According to vdW-DF3-opt1, an atomically thin sheet of Al2Te5 in C2/m (2-layer stack) has a calculated Eg (direct) of 1.182 eV.